Computed values

thortveitite-type Cd₂V₂O₇; r2SCAN+U; crystallographic density Dx: 4.71 g/cm³; formation energy with respect to competing phases: -41 meV per atom
NaGdMnF₆ (P3); DFT (PBE); crystallographic density Dx: 5.12 g/cm³; formation energy with respect to competing phases: 40 meV per atom; atomization energy per atom: 4.90 eV per atom
Au4Ti5N4 (R-3m); r2SCAN meta-GGA; crystallographic density Dx: 11.00 g/cm³; formation energy with respect to competing phases: 29 meV per atom; atomization energy per atom: 5.61 eV per atom; electronic DOS g(EF): 0.56 per eV per atom
SrCaAg (Cmcm); r2SCAN meta-GGA; crystallographic density Dx: 3.56 g/cm³; formation energy with respect to competing phases: 17 meV per atom; atomization energy per atom: 2.45 eV per atom; electronic DOS g(EF): 0.77 per eV per atom
Rb7LiC48Cl8 (Pm); r2SCAN+rVV10; crystallographic density Dx: 2.64 g/cm³; formation energy with respect to competing phases: 22 meV per atom; atomization energy per atom: 6.61 eV per atom
WReNi₂Ir₂ (P2₁/m); r2SCAN meta-GGA; crystallographic density Dx: 18.20 g/cm³; atomization energy per atom: 6.69 eV per atom; electronic DOS g(EF): 0.61 per eV per atom
cubic perovskite RbHgF₃; r2SCAN meta-GGA; crystallographic density Dx: 6.09 g/cm³; formation energy with respect to competing phases: 11 meV per atom; atomization energy per atom: 2.93 eV per atom
PbPtBr₆ (R-3); r2SCAN+rVV10; crystallographic density Dx: 6.20 g/cm³; formation energy with respect to competing phases: 70 meV per atom; atomization energy per atom: 2.82 eV per atom
Gd2ZnMnO6 (P21/c); DFT (PBE); crystallographic density Dx: 7.64 g/cm³; formation energy with respect to competing phases: -1 meV per atom; atomization energy per atom: 5.66 eV per atom
SrMnF6 (R-3m); r2SCAN meta-GGA; crystallographic density Dx: 4.31 g/cm³; formation energy with respect to competing phases: -143 meV per atom; atomization energy per atom: 4.62 eV per atom [expt.: density 4.43 g/cm³ (BaGeF6 type, powder, X-ray density)]
tetragonal spinel MnV₂O₄ (I4₁/amd); r2SCAN meta-GGA; crystallographic density Dx: 4.86 g/cm³; atomization energy per atom: 5.89 eV per atom [expt.: MnV2O4 (cubic spinel, Fd-3m): density 4.76 g/cm³ (pycnometry)]
RbSrF3 (R3c); r2SCAN meta-GGA; crystallographic density Dx: 3.75 g/cm³; formation energy with respect to competing phases: 48 meV per atom; atomization energy per atom: 4.68 eV per atom
LaMg₂RuO₆ (P2₁); r2SCAN meta-GGA; crystallographic density Dx: 5.60 g/cm³; formation energy with respect to competing phases: 51 meV per atom; atomization energy per atom: 5.57 eV per atom
CoFeVO₄ (Pm); r2SCAN+U; crystallographic density Dx: 5.12 g/cm³; formation energy with respect to competing phases: 20 meV per atom
Sr2Mn2NiAs2O2 (I4/mmm); r2SCAN meta-GGA; crystallographic density Dx: 5.62 g/cm³; formation energy with respect to competing phases: 155 meV per atom; atomization energy per atom: 4.36 eV per atom; electronic DOS g(EF): 0.19 per eV per atom
Ca2CoNiSi6 (P4mm); r2SCAN meta-GGA; crystallographic density Dx: 3.85 g/cm³; formation energy with respect to competing phases: 41 meV per atom; atomization energy per atom: 4.61 eV per atom; electronic DOS g(EF): 0.28 per eV per atom